r2SCAN meta-GGA gives VMnB3 in Cmcm a ratio of the second-greatest to the greatest of the three principal plasma energies of 0.82, a share of sunlight that a flat surface absorbs of 42 %, a transmittance of daylight through a film 10 nm thick of 21 %, a plasmonic quality −ε1/ε2 at 633 nm of 0.00, a reflectance at 633 nm of 56 % and a contrast of the reflectance between polarisations at 633 nm of 4 points.

Boltzmann transport at a constant relaxation time (r2SCAN's bands fitted to HSE06's, with spin-orbit coupling) gives chalcopyrite AlCuTe2 (temperature: 900, bands: hse06, doping: 19) a Seebeck coefficient with 10¹⁹ holes per cm³ at 900 K from the bands alone of 429 μV/K, a conductivity mass with 10¹⁹ holes per cm³ at 900 K of 0.60 mₑ, a complexity factor with 10¹⁹ holes per cm³ at 900 K of 1.9, a peak power factor with holes at 900 K for 10 fs of 37.8 μW/(cm K²), a peak power factor with holes at 900 K for 10 fs along the best axis of 40.9 μW/(cm K²) and a ratio of the best axis's peak power factor with holes at 900 K to the worst axis's at that doping of 1.1.

a calculation of effective masses (r2SCAN on HSE06's structure, without spin-orbit coupling) gives monoclinic AlGaBaO4 in C2, #5 a distance from the electrons' edge to the other spin's of 0.00 eV, an electrons' distance to the next band at their edge of 2.26 eV, a holes' least distance to the next band, among the states near their edge of 0.10 eV, a hole mass in the lightest direction of 2.23 mₑ, a hole mass in the heaviest direction of 13.28 mₑ and a distance from the holes' edge to the other spin's of 0.00 eV.

PBE0 predicts that perovskite ScYO3 has a static permittivity of 26.1. Measurements on ScYO3 (amorphous) find a static permittivity of 17 (film).

r2SCAN+U gives rhombohedral MnNiF6 in R-3, #148 an energy of formation of -2.46 eV/atom.

r2SCAN meta-GGA predicts that a (111)-oriented pyrochlore Sn2Gd2O7 surface has a surface energy of 1.38 J/m2.

r2SCAN0 gives YAM (Al2Y4O9) an energy of formation of -3.76 eV/atom.

HSE06 hybrid DFT predicts that rhombohedral WHfNa2O6 in R-3, #148 has a computed band gap of 3.89 eV.

Meep, on r2SCAN with the gap of HSE06 gives tetragonal TiPbO3 a wire-grid extinction ratio at 248 nm of 23.7 dB and a wire-grid transmittance at 248 nm of 41 %.

r2SCAN meta-GGA predicts that monoclinic Sc4GeSe3 in C2/m, #12 has an energy of formation of -1.66 eV/atom.

HSE06 hybrid DFT predicts that cubic Zn8TeSe7 in F-43m, #216 has an energy of formation of -0.83 eV/atom.

r2SCANh predicts that orthorhombic InLuO3 in Ibca, #73 has an electronic permittivity of 3.85, a lowest optical vibration at Γ of 89 cm⁻¹ and a highest vibration at Γ, with the longitudinal shift of 633 cm⁻¹.

r2SCAN+rVV10 gives Li3PS4 in Pmn21 a computed band gap of 3.11 eV.

Boltzmann transport at a constant relaxation time (r2SCAN's bands fitted to HSE06's, with spin-orbit coupling) predicts that cubic Zn4Se3S in P-43m, #215 (temperature: 600, bands: hse06, doping: 19) has a Seebeck coefficient with 10¹⁹ electrons per cm³ at 600 K from the bands alone of -163 μV/K, a conductivity mass with 10¹⁹ electrons per cm³ at 600 K of 0.18 mₑ, a complexity factor with 10¹⁹ electrons per cm³ at 600 K of 0.9, a peak power factor with electrons at 600 K for 10 fs of 4.3 μW/(cm K²), a peak power factor with electrons at 600 K for 10 fs along the best axis of 4.3 μW/(cm K²) and a ratio of the best axis's peak power factor with electrons at 600 K to the worst axis's at that doping of 1.0.

r2SCAN meta-GGA predicts that Y2Mg3Zn3 in R3m has a shear modulus of 37 GPa and a Young's modulus of 91 GPa. Experimentally, Y2Mg3Zn3 (W phase, Fm-3m) has a Young's modulus of 56 GPa (phase within cast Mg-Zn-Y-Mn alloy, 5 mN load, nanoindentation).

r2SCAN meta-GGA gives the (201) surface of SrW2O6 in Pnma a surface energy of 1.16 J/m2.